Simulation summary

Compound & Symmetry & Case & Method & Remark & Result \\
\hline
α-aluminium oxide & R-3c & Fe interstitial defect, μ$_{tot}$(q = +2) = 2 μB, μ$_{tot}$(q = +1) = 3 μB, q = +2 in a metastable atomic configuration & HSE06 & a lower electronic state was found; such values missed their lab check & relaxation energy (charge +2, from the geometry of charge +1) 1.48 eV; Huang Rhys factor (charge +2, from the geometry of charge +1) 18; effective phonon energy (charge +2, along the +2/+1 configuration coordinate) 75 meV; relaxation energy (charge +1, from the geometry of charge +2) 1.54 eV; Huang Rhys factor (charge +1, from the geometry of charge +2) 19; effective phonon energy (charge +1, along the +2/+1 configuration coordinate) 75 meV \\
SiH$_{3}$N(CH$_{3}$)$_{2}$* → N(CH$_{3}$)$_{2}$* + SiH$_{3}$* on Si-terminated TaSi$_{2}$(10-12) with 7.9 CH$_{3}$O nm⁻² preadsorbed & - & 1.53 nm² of surface per periodic cell & rev-vdW-DF2 & this method missed its lab check on clean surfaces' barriers; the layer has a lower arrangement that the search missed; the surface itself rearranges; counts from the reactant's rearranged layer; the top may be too high, as its layer is in a higher form than the reactant's; the search may have missed a lower arrangement of the layer; may include a further rebuilding of the surface; only an estimate, as no saddle converged & energy of the transition state relative to the gas-phase reactant 0.98 eV \\
cubic Y2O3 & Ia-3 & Ca on Y's site next to Ge on Y's site, charge +2, spin 1, on the Y site with 6 O at a mean 2.28 Å and the Y site with 6 O at a mean 2.28 Å, about C1 symmetry, nucleus: Ca with 6 O at 2.30 to 2.68 Å, part of the defect, 2.38 Å from the atom with the most spin & HSE06 & the isotropic part lacks core polarization & isotropic ⁴³Ca hyperfine coupling a 1.35 MHz; axial ⁴³Ca hyperfine coupling b (A∥ = a + 2b) -0.04 MHz \\
amorphous indium gallium oxide with an atomic In:Ga ratio of 1:1 & - & O atom (bonded to 2 In and 1 Ga; 2.38 Å from the defect) at interstitial H (charge -1; as H on metal; nearest metals Ga at 1.7 Å, In at 1.8 Å, Ga at 2.7 Å, In at 3.1 Å and Ga at 3.3 Å) & HSE06 on r2SCAN geometries & such values missed their lab check; a learned potential made the glass; usually not the lowest form at this charge; includes a lasting rearrangement of the glass & quadrupole coupling C_Q of ¹⁷O 5.15 MHz \\
bare (010) surface of NiSi (space group Pnma, b < a and b < c) & - & C atom (bonded to 3 H and O; one of 4 alike) of intact adsorbed Ti(OMe)4, surface coverage 0.89 nm⁻² & PBEsol ΔSCF on r2SCAN+rVV10 geometries & its lab check passed, but had no case like this; the thin slab distorts; the surface is metastable, as it has a lower form; partly dissociated, with a bond stretched by over 18% & core-level C 1s binding energy (from the Fermi level, calibrated to one measured line) 286.69 eV \\
aqueous [Cr(NH2OH)(OH)(H2O)4]²⁺ & - & octahedral, quartet, ligand bound by 1 O on N, protonated at amine N; ligand, in any protonation state: hydroxylamine & B3LYP-D4/C-PCM with no outer waters & - & O-H bond length of the most positive H 0.973 Å; zero-point energy 415.4 kJ/mol; coordination number of Cr 6 \\
TiN & Fm-3m & adsorbed atomic Cu on the (100) surface, unreconstructed, with the step along [010], on the vicinal (501) surface with terraces 10.5 Å wide, one Cu per 8.4 Å of step, with Cu in the terrace's middle, bonded to 1 N of the terrace and 2 Ti of the terrace & PBEsol & converged only to about 0.04 eV & change in the work function from the clean surface's 0.63 eV \\
short-circuited Pt/o-Hf$_{0.5}$Zr$_{0.5}$O$_{2}$/Pt heterostructure (polar Pca2_1 phase, all layers (111)-oriented) & - & 6 cation planes thick, ordered alloy, fcc Pt strained to fit the film, abrupt single-domain model, polarization counted from cubic fluorite, with 1 O added for each outermost cation at its top interface & LDA on r2SCAN+rVV10 geometries & not checked against measurements; an electrode reconstructed & difference between the polarities in the two interfaces' mean electron barrier (polarized up minus down) 0.23 eV \\
encounter complex Al(N(CH$_{3}$)$_{2}$)3·F preceding the gas-phase abstraction that forms Al(CH$_{3}$NCH$_{2}$)(N(CH$_{3}$)$_{2}$)2 + HF & - & in the doublet electronic state & ωB97X-D3(BJ) & - & C-H distance (bond that the reaction breaks) 1.10 Å; C-H Mayer bond order (bond that the reaction breaks) 0.95; F-H distance (bond that the reaction forms) 2.60 Å; F-H Mayer bond order (bond that the reaction forms) 0.00 \\
amorphous indium gallium oxide with an atomic In:Ga ratio of 3:1 & - & O atom (bonded to 4 In; 2.82 Å from the defect) at an O vacancy holding two H (charge +2; as one H on metal and a hydroxyl; the missing O was bonded to 4 In; nearest metals In at 2.2 Å, In at 2.2 Å, In at 2.2 Å, In at 2.7 Å and In at 3.8 Å) & LAK on r2SCAN geometries & such values missed their lab check; a learned potential made the glass & quadrupole coupling C_Q of ¹⁷O -3.02 MHz \\
In_Hf defect near the interface between amorphous HfO$_{2}$ and the amorphous InGa$_{3}$Zn$_{2}$O$_{8}$ beneath it & - & 5.7 Å deep in the a-HfO$_{2}$ layer measured from interface 1, bonded to 7 O & HSE06 & one site in one model; a metastable level; this method missed its lab check; includes rebonding & vertical level above valence band of amorphous InGa3Zn2O8 (charge 0 to -1) 2.92 eV; relaxation energy after the vertical transition (charge 0 to -1) 1.70 eV; mass-weighted displacement ΔQ between the charge states (0/-1) 10.6 amu^½ Å \\
2H-CdSe (P6₃mc) doped with Ga at 6.25% of the Cd sites (1.1×10²¹ Ga per cm³) & - & regular array of uncharged dopant atoms, r2SCAN+rVV10-optimized cell of the undoped host, spin-orbit effects omitted & TASK on r2SCAN geometries & not checked against measurements; its carriers are neither clearly free nor bound & shift of the valence band edge on doping (aligned at the host's cores) -0.058 eV; spectral weight kept by the valence band edge 94 %; share of the valence band edge on Ga 0.2 % \\
otherwise clean AlAs(110) & - & reaction SiH3* → SiH2* + H* (decomposition of an adsorbed fragment; the group's H moves to a surface Al atom that is two bonds from its site, and its Si atom bonds to a surface As atom that is three or more bonds from its site) at two bonded surface atoms (Al-SiH3 and As-H), 1.36 nm² cell & rev-vdW-DF2//r2SCAN+rVV10 & r2SCAN+rVV10 missed its lab check on barriers & activation barrier 0.76 eV; reverse barrier 0.74 eV \\
PtAl$_{2}$ (platinum dialuminide) & Fm-3m & freestanding 0.83 nm (110) film, 4-layer slab & PBEsol + non-self-consistent spin-orbit coupling on rescaled r2SCAN geometries & - & density of states at the Fermi level 0.468 states/(eV atom) \\
wurtzite GaN & P63mc & B on Ga's site next to Zn on Ga's site, charge 0, spin 1/2, about C1 symmetry & PBEsol on HSE06 geometries & - & net spin on all the B atoms 0.00 electrons; net spin on all the Ga atoms 0.00 electrons; net spin on all the N atoms 0.99 electrons; net spin on all the Zn atoms 0.00 electrons \\
vanadium on Mo's site beside O on Te's site in free-standing monolayer 2H-MoTe2 & - & - & HSE06 & may be a broken-symmetry spin state; such sites, shapes and spins missed their lab check & net spin moment (charge +1) 2 μB; net spin moment (charge -1) 0.0 μB; net spin moment (charge -2) 1 μB \\
a-SnO$_{2}$ & - & reaction Sn-O + NH3 → Sn-NH2 + H-O of one molecule with one Sn-O bond, one bond chosen as representative, 2.06 Å long, coordination 5 O at the attacked Sn and 3 Sn at the leaving O, angles to the bond at that O 119° and 131° & r2SCAN on r2SCAN+rVV10 geometries & the same calculation in r2SCAN+rVV10 missed its lab check on reaction energies; a learned potential made the glass; other bonds change too; the search is unsure in glasses with a metal & reaction energy (from the free gas and the empty glass, negative if favourable) 2.34 eV \\
hexagonal La$_{2}$O$_{3}$(0001) hydroxylated to 10.0 OH/nm² & - & reaction O-H* + Ta(NMe2)5 → O-Ta(NMe2)4* + HNMe2 (first ligand exchange), cell cross-section 1.20 nm² parallel to the surface & transition-state theory on r2SCAN+rVV10 & this method missed its lab check on barriers & log10 of the rate constant of crossing the barrier in s⁻¹ (from the adsorbed state, 100 °C) 10.6; log10 of the rate constant of crossing the barrier in s⁻¹ (from the adsorbed state, 200 °C) 11.1; log10 of the rate constant of crossing the barrier in s⁻¹ (from the adsorbed state, 300 °C) 11.4; log10 of the rate constant of crossing the barrier in s⁻¹ (from the adsorbed state, 400 °C) 11.6 \\
Al2SbAs & P-4m2 & Sr on Al's site, an ordered alloy & HSE06 & a charge may not be stable; unreliable, as a larger cell changes the relaxation energy greatly; not checked against measurements & relaxation energy (electron capture at charge 0) 0.25 eV; mean phonon energy (electron capture at charge 0) 30 meV \\
amorphous In-Ga-Zn-O (In:Ga:Zn = 2:1:1) & - & Ga atom (neighbours O at 1.88, 1.89, 1.99 and 2.23 Å; H at 1.64 Å; nearest metal Zn at 2.93 Å; 1.64 Å from the defect) at an O vacancy with one H 3.7 Å away (charge -1; as H on metal; the missing O was bonded to 1 In, 1 Ga and 1 Zn; the metals nearest to the vacant site are In at 2.2 Å, In at 2.6 Å, Ga at 3.3 Å, Zn at 3.6 Å and Ga at 3.8 Å) & LAK on r2SCAN geometries & such values missed their lab check; a learned potential made the glass; it may ionize in a larger cell; metals trap two of the electrons, and in HSE06 such forms are almost never as stable as charge +1; includes a lasting rearrangement of the glass & quadrupole coupling C_Q of ⁷¹Ga -25.7 MHz; field-gradient asymmetry η 0.65 \\
the reaction Al(C2H5)2I* → Al(C2H5)I* + C2H5* on Al/Cu-terminated η2-CuAl(001) (axes b < c < a) & - & - & r2SCAN+rVV10//rev-vdW-DF2 & the same calculation in rev-vdW-DF2 missed its lab check & activation barrier from the adsorbed reactant 0.21 eV; energy of the transition state relative to the gas-phase reactant -1.85 eV \\
InGaZnO$_{4}$ (indium gallium zinc oxide) & P2/m & interstitial O adjacent to interstitial O, no cation disorder, net spin moment per supercell 1 μB in charge state +1 and 0 μB in charge state 0 & DD-r2SCAN + one-dimensional multiphonon theory with HSE06 coupling & one charge is never the lowest (negative U); the pair isn't bound at some charges; one vibration describes it poorly; the carrier changes its orbital on the way; from an extrapolated curve; such values missed their lab check badly, and real capture can be far faster & direct multiphonon capture cross-section at 300 K (hole capture at charge 0) 4.7e-15 cm² \\
amorphous indium zinc oxide with an atomic In:Zn ratio of 2:1 & - & In atom (bonded to 5 O at 2.11 to 2.17 Å), melt-quench model no. 7, without defects & HSE06 on r2SCAN geometries & such values missed their lab check, which had only other elements; a learned potential made the glass & quadrupole coupling C_Q of ¹¹⁵In 191 MHz \\
the aqueous cleavage of the Ge-Si bond of GeH2(SiH3)-SiH3 (a cluster model of SiGe) by OH⁻ & - & 1 further explicit water, etchant at 1 mol/L, direct path with no adduct & PBE0-D3(BJ)/SMD//B3LYP-D4 & this method missed its lab check; the change with temperature is unreliable; with so few waters the barrier may be far off; ωB97M-V's barriers for Ge and SiGe are far above those from measured etch rates & log10 of the Eyring rate per bond in s⁻¹ (80 °C, 1 mol/L of etchant) -1.9 \\